Calculated properties

single Sb adatom on a free-standing h-BN monolayer containing a divacancy was studied in RPBE on r2SCAN+rVV10 geometries (remark: the same calculation in r2SCAN+rVV10 missed its lab check), where its Eb at the lowest-energy site, relative to the free atom (positive = bound) equals 4.88 eV, its transition-state energy relative to the isolated atom, for passage through the sheet equals -3.34 eV, its energy of the lowest-energy site referenced to the adatom on the pristine sheet equals -5.00 eV and its energy change from an adatom on the pristine sheet to the transition state for crossing the sheet equals -3.45 eV.